Calculated properties

1. N<sub>2</sub>ThZn [No. 8]: HSE06 volume 15.9 Å³ per atom
2. In3As2P [Cmc21], wavelength: 850, thickness: 1500, diameter: 30, bias: 3, gap: HSE06, bands: hse06: a photodiode's simulation (drift-diffusion, with HSE06's gap and carriers and r2SCAN+rVV10's spectrum) photodiode bandwidth 35.02 GHz, quantum efficiency at 850 nm 100 %, bandwidth-efficiency product 34.91 GHz, saturation current density 4287.6 A/cm²
3. PdSi<sub>64</sub> [No. 215]: r2SCAN bulk modulus 97 GPa
4. Cu<sub>2</sub>K<sub>2</sub>O<sub>9</sub>Se<sub>3</sub> [No. 12]: r2SCAN+U shear modulus 28 GPa, Young's modulus 72 GPa
5. Au<sub>3</sub>CuSi<sub>2</sub>Te<sub>8</sub>Zn<sub>2</sub> [No. 81]: AMSET without the carriers' screening of phonons (r2SCAN's bands fitted to HSE06's, with spin-orbit coupling) mobility of holes at 600 K by AMSET 67 cm²/(V s), peak power factor with holes at 600 K by AMSET 18.5 μW/(cm K²), Seebeck coefficient with 10¹⁹ holes per cm³ at 600 K by AMSET 331 μV/K, peak figure of merit with holes at 600 K for an assumed lattice 0.69, mobility of holes at 600 K by AMSET along the second-best axis 62 cm²/(V s), rate at which polar phonons scatter holes in the pure crystal at 600 K 57.0 per ps
6. CaN<sub>2</sub>Zr [No. 166]: r2SCAN net moment 0.00 μB per atom
7. B<sub>4</sub>LaW [No. 55]: r2SCAN with the gap of HSE06, with independent particles film's extinction coefficient k at 248 nm 2.23, film's refractive index n at 248 nm 2.74
8. AlLiN<sub>16</sub>Si<sub>7</sub>W<sub>4</sub> [No. 160], temperature: 300: Boltzmann equation in PET-MAD, on a structure that the potential relaxed and DFT didn't mean lattice thermal conductivity at 300 K by the Boltzmann equation in a learned potential 87.00 W/(m K), lattice thermal conductivity in its best direction at 300 K by the Boltzmann equation in a learned potential 128.80 W/(m K), lattice thermal conductivity in its worst direction at 300 K by the Boltzmann equation in a learned potential 3.42 W/(m K), ratio of the best direction's lattice thermal conductivity to the worst's at 300 K by the Boltzmann equation in a learned potential 37.66, mean lattice thermal conductivity with one isotope of each element at 300 K by the Boltzmann equation in a learned potential 93.10 W/(m K), mean width of the phonons, as a share of their frequency, at 300 K by the Boltzmann equation in a learned potential 0.57 %
9. O<sub>6</sub>Sr<sub>3</sub>Ti<sub>2</sub> [No. 44], double counting: following, bands: r2scan, kelvin: 600, wavelength: 633: r2SCAN+DMFT at 600 K with no U on the anions, paramagnetic, from the conductivity under 0.5 eV plasma energy of the conductivity under 0.5 eV by DMFT 2.12 eV
10. Zr5Ti3Tc [R3]: r2SCAN energy of formation -0.07 eV per atom
11. RhSiTe [No. 14]: HSEsol, of the electrons alone, at long wavelengths birefringence 0.497, refractive index 4.206
12. La<sub>8</sub>O<sub>51</sub>Ti<sub>3</sub>W<sub>13</sub> [No. 156]: r2SCAN volume 13.1 Å³ per atom
13. PtSr [No. 194]: r2SCAN+rVV10 energy of formation -0.85 eV per atom
14. boron monosulfide [No. 164]: optB86b-vdW density 2.57 g/cm³, energy above competing phases 6 meV/atom
15. AgO<sub>2</sub>Sc(20-21) surface [No. 194]: r2SCAN (remark: may be polar) surface energy 1.12 J/m²
16. Al<sub>2</sub>PtTe<sub>4</sub> [No. 87], temperature: 300: r2SCAN+rVV10 lattice thermal conductivity along c at 300 K by the Boltzmann equation in r2SCAN 6.76 W/(m K)
17. AlAs<sub>4</sub>CuGeSi(1 0 1) surface [No. 82]: r2SCAN (remark: may be polar) surface energy 0.91 J/m²
18. B<sub>2</sub>Ga<sub>2</sub>GeO<sub>8</sub> [No. 14]: HSE06 calculated band gap 5.89 eV
19. Sm3Ni6Sb5 [P-6]: r2SCAN+rVV10, from the Fermi surface mean plasma frequency 2.03 eV
20. Y2AsTe [R-3m]: r2SCAN+rVV10 energy of formation -1.77 eV per atom
21. GaGePt<sub>3</sub>SiTi<sub>3</sub>(0 1 1) surface [No. 8]: r2SCAN surface energy 1.69 J/m²
22. SrRhGeH [P4/mmm]: r2SCAN energy of formation -0.77 eV per atom
23. Y3CO [C2/m]: r2SCAN volume 18.9 Å³ per atom
24. BeMn<sub>3</sub>Si<sub>4</sub> [No. 123]: PBEsol energy of formation -0.39 eV per atom